Simulation summary

PtLi(11-20) surface in P-6m2, #187, 6.9 Å film | DFT-LDA | surface energy: 2.02 J/m²
CsCl-type OsHf(110) surface, 6.8 Å film | PW91 (remark: doubtful: it includes the strain energy of another functional's geometry) | surface energy: 2.54 J/m²
Al$_{4}$Ni$_{3}$(001) surface in C2/m, #12, 13.6 Å film | vdW-DF2 (remark: doubtful: it includes the strain energy of another functional's geometry) | surface energy: 1.10 J/m²
tetragonal HfO$_{2}$(100) surface, 3.6 Å film | MACE-MPA-0+D3(BJ) (machine-learned potential) | surface energy: 1.25 J/m²